DFT results

Task: estimate the rev-vdW-DF2 result for H2* + Cl* → HCl* + H* on Al3Ti (110), Al-terminated surface (remark: not checked against measurements).
Answer: reaction energy (each species adsorbed separately) 1.07 eV

Task: estimate the HSE06-D3(BJ)//r²SCAN+rVV10 result for the reaction O-H* + Ru(PhEt)(Et-chd) → O-Ru(Et-chd)(PhEt·H)* (Ru(PhEt)(Et-chd) = (1-ethyl-1,4-cyclohexadiene)(ethylbenzene)ruthenium) on a-Ta2O5 (4.7 OH/nm²) (1.27 nm² cell) (remark: not checked against measurements; one patch of a glass that a learned potential made; the path runs on past a lower product; the slab has a lower form).
Answer: reaction energy (from the separated reactants to the adsorbed products) -1.04 eV